crystal; symmetry; system; theory; remark; result
EuCo2P2; I4/mmm; (001) surface plane; RPBE; -; RPBE adsorption energy of N -0.96 eV
Nb3V2Si3; Cmcm; no spin; DFT (r2SCAN); -; "density ρ 6.57 g/cc; cohesive energy 6.01 eV atom⁻¹; D(EF) 0.696 per eV per atom"
Tm5Pd2Cd; I4/mcm; point defect H(i); DFT (r2SCAN); 4f moments left out; "binding energy for single-H insertion 1.25 eV; relaxation volume of one H interstitial -1.3 Å3; change in total magnetization of the cell upon insertion of one H atom -1.02 μB"
YNiBeC; P4/nmm; -; DFT (r2SCAN); -; average volume per atom 13.1 Å^3/atom